Within DFT (PBEsol), ZrVSb (I4/mmm) is found to have a net spin moment of 0.00 Bohr magnetons per atom. CsRb3Hg2F4 (P4mm, tetragonal) was studied in hybrid DFT (HSE06), where its theoretical minimum direct band gap equals 2.24 eV. Within DFT (r2SCAN), Cr2PuO7 (Cmc21, orthorhombic) is found to have a mass per unit volume of 6.53 g/cc and a cohesive energy E_c of 5.34 eV atom⁻¹. KAgCu2Te2 (C2/m) was studied in r2SCAN+rVV10, where its cell volume per atom equals 24.1 Å3/atom. Within DFT (r2SCAN), NaTl2AlF6 (Fm-3m, cubic) is found to have a cell volume per atom of 14.3 Å3/atom. Cs2PbZnF6 (Fm-3m, cubic) was studied in hybrid DFT (HSE06), where its theoretical minimum direct band gap equals 6.49 eV, its mass per unit volume equals 5.83 g/cc and its E_compound − E_competing phases equals 6 meV per atom. CaFe2AsN (Cmcm, orthorhombic) was studied in DFT (PBEsol), where its formation energy from the elements equals -0.69 eV atom⁻¹. When ZnTe (F-43m) is measured, the density is 5.7 g/cm³ (300 K) and the cohesive energy is 106.3 kcal/mol. Within DFT (PBE), ZnTe (P-1) is found to have a mass per unit volume of 5.45 g/cc, an E_compound − E_competing phases of 257 meV per atom and a cohesive energy E_c of 1.97 eV atom⁻¹. In experiments on HgTe (F-43m), the formation enthalpy is -33.89 kJ/mol. Within DFT (PBE), HgTe (F-43m, cubic) is found to have a formation energy from the elements of -0.17 eV atom⁻¹. Ba2TiPoO6 (R3m, rhombohedral) was studied in hybrid DFT (HSE06), where its theoretical minimum direct band gap equals 3.81 eV, its mass per unit volume equals 6.99 g/cc and its E_compound − E_competing phases equals 26 meV per atom. Within hybrid DFT (HSE06), NaMoClF3 (Cc) is found to have a theoretical energy gap of 3.86 eV. Within DFT (r2SCAN), Lu2Fe3Si (P63/mmc, hexagonal) is found to have a mass per unit volume of 9.70 g/cc, an E_compound − E_competing phases of 6 meV per atom, a cohesive energy E_c of 4.91 eV atom⁻¹ and a density of states at the Fermi level of 0.16 per eV per atom. When CdPo (F-43m) is measured, the density is 7.2 g/cm³ (sphalerite). CdPo (F-43m, cubic) was studied in r2SCAN+rVV10, where its mass per unit volume equals 7.08 g/cc, its E_compound − E_competing phases equals -179 meV per atom, its cohesive energy E_c equals 2.19 eV atom⁻¹ and its density of states at the Fermi level equals 0.00 per eV per atom. Pa2RuSb4 (P-4m2, tetragonal) was studied in DFT (PBE), where its formation energy from the elements equals -0.49 eV atom⁻¹. LiFe2AsO6 (R3, rhombohedral) was studied in r2SCAN+U, where its cell volume per atom equals 9.6 Å3/atom. In the lab, Eu2SiS4 (monoclinic, P21/m) shows a density of 4.561 g/cm³ (single crystal, calculated from X-ray cell). Eu2SiS4 (P21) was studied in r2SCAN+rVV10, where its mass per unit volume equals 4.71 g/cc, its E_compound − E_competing phases equals -39 meV per atom and its cohesive energy E_c equals 4.93 eV atom⁻¹. Within DFT (PBE), LuPt (Pm-3m, cubic) is found to have a G of 43.9 GPa and a Young's modulus of 118 GPa. Cs3AuPb4 (Pmmn) was studied in DFT (r2SCAN), where its net spin moment equals 0.00 Bohr magnetons per atom. Within r2SCAN+rVV10, CdSeO3 (Pnma, orthorhombic) is found to have a net spin moment of 0.00 Bohr magnetons per atom. Within hybrid DFT (HSE06), As2PoTe2 (P21/c) is found to have a theoretical minimum direct band gap of 1.05 eV. Ag2RuO2(AsO4) (C2/m, monoclinic) was studied in DFT (r2SCAN), where its net spin moment equals 0.00 Bohr magnetons per atom. Within DFT (r2SCAN), TaVNi2B6 (Amm2, orthorhombic) is found to have a formation energy from the elements of -0.53 eV atom⁻¹. NaCuNiF6 (R3, rhombohedral) (transition: Curie) was studied in PBE+U linear response, mean field, where its mean-field T_C from linear-response exchange parameters equals 743 K. Within DFT (r2SCAN), CuCdPS4 (I-4, tetragonal) is found to have a formation energy from the elements of -0.48 eV atom⁻¹.